According to r2SCAN, orthorhombic Mg<sub>6</sub>O<sub>8</sub>Ti(120) surface (space group Cmcm, No. 63) has a VBM depth below vacuum of 5.48 eV. According to r2SCAN, the (100) surface of Cu2PdMoTe4 (space group P-42m) has a VBM depth below vacuum of 3.97 eV. At the r2SCAN level, a (101) slab of orthorhombic SrZrSe<sub>3</sub> (strontium zirconium selenide) (space group Pnma, No. 62) shows a VBM depth below vacuum of 5.34 eV. At the r²SCAN+rVV10 level, a (0001) slab of rhombohedral BSe (boron monoselenide) (space group R-3m, No. 166) shows a VBM depth below vacuum of 5.43 eV. According to r²SCAN+rVV10, a (0001) slab of trigonal NiGa<sub>2</sub>S<sub>4</sub> (nickel thiogallate) (space group P-3m1, No. 164) has a VBM depth below vacuum of 4.84 eV. At the r²SCAN+rVV10 level, the (110) surface of Tl2GaAlTe4 (space group I-42m) shows a VBM depth below vacuum of 4.61 eV. At the r²SCAN+rVV10 level, the (111) surface of GaAsO3 (space group C2/c) shows a VBM depth below vacuum of 5.45 eV. At the r2SCAN level, orthorhombic Ca<sub>2</sub>HfO<sub>4</sub>(111) surface (space group Pbam, No. 55) shows a VBM depth below vacuum of 4.93 eV. According to r2SCAN, cubic AlNbO<sub>6</sub>Pb<sub>2</sub>(11-20) surface (space group Fm-3m, No. 225) has a VBM depth below vacuum of 6.28 eV. According to r2SCAN, rhombohedral yttrium oxide fluoride(0001) surface (space group R-3m, No. 166) has a VBM depth below vacuum of 6.72 eV. At the r²SCAN+rVV10 level, monoclinic CaLiMgS<sub>4</sub>Y(111) surface (space group P2/m, No. 10) shows a VBM depth below vacuum of 5.39 eV. At the r2SCAN level, the (100) surface of monoclinic LaTaO4 (space group P21/c) shows a VBM depth below vacuum of 6.27 eV. According to r2SCAN, orthorhombic Ag<sub>2</sub>F<sub>2</sub>O<sub>6</sub>Se<sub>2</sub>Zr(010) surface (space group Cmce, No. 64) has a VBM depth below vacuum of 5.09 eV. According to r2SCAN, delafossite AgO<sub>2</sub>Rh(01-12) surface has a VBM depth below vacuum of 4.66 eV. At the r2SCAN level, orthorhombic BaO<sub>2</sub>Pd(110) surface (space group Cmcm, No. 63) shows a VBM depth below vacuum of 2.41 eV. According to r²SCAN+rVV10, rhombohedral NaO<sub>4</sub>Sr<sub>3</sub>Tl(0001) surface (space group R-3m, No. 166) has a VBM depth below vacuum of 5.46 eV.